## ordered In0.75Ga0.25TaO4 (space group C2)
GGA-PBEsol results
E_f: -2.45 eV per atom

## Hf4CAs (space group I41md)
r²SCAN results
E_f: -0.61 eV per atom